- a-SiO2 (4.1 OH/nm²), gain peak (mostly the O-H stretch of hydrogen-bonded OH bonded to Si; the lower in wavenumber of 2 such) in the infrared difference spectrum (after less before, reacting groups only, field normal to the surface, 20 cm-1 line width) of the step O-H* + O-Hf(OH)3* → (O)2Hf(OH)2* + H2O (earlier: HfCl4 binds at O-H and loses Cl as HCl, then H2O replaces the grafted group's Cl with OH, releasing HCl (three times)), supercell cross-section 1.5 nm²: r²SCAN+rVV10 (remark: such values missed their lab check in r2SCAN+rVV10; one small patch, and a learned potential made the glass; the product may have lower forms) wave number (harmonic) 3245 1/cm